formula, symmetry, case, method, remark, result
orthorhombic BaPtPdAl2, Cmme, "Rb_Ba, 1/6 substitution", HISS, -, DOS within ~0.4 eV of E_F 0.449 states/eV per atom
tetragonal Pd9AgSn2, P4/mmm, "neutral V_Sn, 24-atom supercell, referenced to the pure elements", HSE06 hybrid DFT, doubtful: it includes the strain energy of another functional's geometry, formation energy E_f 4.0 eV
tetragonal Pt4Ni, I4/m, -, PBEsol+DMFT, -, maximum long-time d-shell magnetic moment in the paramagnetic phase 0.392 μB; maximum short-time (τ = 0) d-shell moment 1.050 μB
cubic LaFe4Cu3O12, Im-3, "neutral V_O, 40-atom supercell, referenced to the pure elements", r2SCAN meta-GGA, doubtful, formation energy E_f 2.3 eV
α-NiS(10-10) surface, P6_3/mmc, 5.9 Å thick film, DFT-LDA, -, surface energy γ 0.8 J m⁻²
BaLaO2I, I4mm, -, DFT (PBEsol), -, average volume per atom 25 Å3/atom
Pb3SnSeTe3, R3m, "As substituting for Te (site 1 of 3), 1 in 12", HSE06 hybrid DFT, "doubtful: the cells may differ in a second way, such as a distortion that only some of them made, so their differences needn't come from the stated change", calculated largest spacing between adjacent energy levels near the Fermi level 0.656 eV
Ni8P, I4/mmm, "(101) surface, 9.4 Å film", HSE06 hybrid DFT, doubtful: it includes the strain energy of another functional's geometry, surface energy γ 1.5 J m⁻²
tetragonal Y2Co2Ga, P4/mbm, "neutral V_Y, 30-atom supercell, referenced to the pure elements", PET-OMat-S (machine-learned potential), doubtful: it relaxed to a cell whose proportions differ from the given one's by over 8%, formation energy E_f 3.2 eV
SrCu, P63/mmc, -, mBEEF, doubtful, DOS within ~0.4 eV of E_F 0.548 states/eV per atom
orthorhombic TaNb2Mo3(001) surface, Pmma, 9.6 Å thick film, DFT-LDA, -, electron work function 3.6 eV
monoclinic La3InO3, C2/m, "neutral V_O (site 2 of 3), 28-atom supercell, referenced to the pure elements", HSE06 hybrid DFT, doubtful: it includes the strain energy of another functional's geometry, formation energy E_f 6.1 eV